gas-phase DEA channel RuCl₂(CO)₃ + e⁻ → RuCl₂(CO)₂⁻ + CO | ωB97M-V//ωB97X-D3(BJ) (remark: not checked against measurements) | thermodynamic energy threshold E_thr at 0 K: -2.01 eV
H₂ adsorbed on the Ru(0001) surface precovered with 5.9 × 10^14 I atoms/cm², supercell area of 1.02 nm² | RPBE//rev-vdW-DF2 (remark: the same calculation in rev-vdW-DF2 missed its lab check on clean surfaces; it may split as it lands) | ΔE_ads relative to the clean surface (positive = weaker adsorption): 0.10 eV